According to DFT (r2SCAN), Ta2V3C4 (space group C2/m) has a magnetic moment per atom of 0.00 μ_B/atom.